DFT results

rev-vdW-DF2 predicts that TaF₂ on the Al-terminated (110) surface of Al₃Ta has a shortest Ta-Al distance (adsorbate Ta, surface Al) of 2.70 Å, a nearest-neighbor distance from adsorbate Ta to surface Ta of 2.82 Å and a longest intra-adsorbate Ta-F bond length of 1.90 Å.